r²SCAN gives SrCaN4 (space group C2) (external pressure of 6 GPa) a density of states within about 0.2 eV of the Fermi level of 0.403 states/eV per atom.

TM gives Ag2AuSb4 (space group C2/m) (-0.5% isotropic strain within the (001) plane) a density of states within about 0.2 eV of the Fermi level of 0.525 states/eV per atom.

HSEsol predicts that La3Au2Pb4 (space group C2/m) has a density of states within about 0.2 eV of the Fermi level of 0.386 states/eV per atom.

r²SCAN predicts that Ga4NAs2Sb (space group R3m) has a density of states within about 0.2 eV of the Fermi level of 0.112 states/eV per atom.

v2-sregTM predicts that HfTi4C5 (space group R-3m) (+3% uniaxial strain along [11-20]) has a density of states within about 0.2 eV of the Fermi level of 0.150 states/eV per atom.

PBEsol predicts that NbPt3 (space group I4/mmm) (+2.4% biaxial strain in the (001) plane, other dimensions held) (remark: doubtful: the average over energy may be far from the value at the Fermi level itself, and can even change the other way) has a density of states within about 0.2 eV of the Fermi level of 0.519 states/eV per atom.

MN12-SX predicts that Cr4BC (space group I422) has a density of states within about 0.2 eV of the Fermi level of 0.408 states/eV per atom.

PBEsol predicts that VNi5 (space group F-43m) has a density of states within about 0.2 eV of the Fermi level of 0.820 states/eV per atom.

PBEsol predicts that Co4Ni4N (space group I4/mmm) has a density of states within about 0.2 eV of the Fermi level of 1.394 states/eV per atom, a spin polarisation near the Fermi level of -60.23 % and a largest spin moment on one atom of 1.232 μB.

HSE06 predicts that TiSnTaSe6 (space group P3m1) has a density of states within about 0.2 eV of the Fermi level of 0.264 states/eV per atom.

PBEsol predicts that AgCuZnGeTe4 (space group I-4) (+2% biaxial strain in the (001) plane, other dimensions held) has a density of states within about 0.2 eV of the Fermi level of 0.136 states/eV per atom, an energy relative to the unstrained cell of 7.339 meV/atom and a mean in-plane stress, positive in tension of 2.052 GPa.

PBEsol gives TaGe (space group F-43m) a density of states within about 0.2 eV of the Fermi level of 0.812 states/eV per atom and a mean Fermi velocity of 3.891 10⁵ m/s.

LAK predicts that Zr5Cu3 (space group P4/mmm) (+1.5% isotropic strain within the (001) plane) has a density of states within about 0.2 eV of the Fermi level of 0.884 states/eV per atom.

WC gives W2Ru5 (space group R-3m) (+2.4% isotropic strain within the (0001) plane) a density of states within about 0.2 eV of the Fermi level of 1.150 states/eV per atom.

HSE06+D3(BJ) gives 6R-TaS2 a density of states within about 0.2 eV of the Fermi level of 0.391 states/eV per atom.

HSE06 predicts that CoCu (space group Pm-3m) has a density of states within about 0.2 eV of the Fermi level of 0.409 states/eV per atom, a spin polarisation near the Fermi level of -46.65 % and a largest spin moment on one atom of 2.196 μB.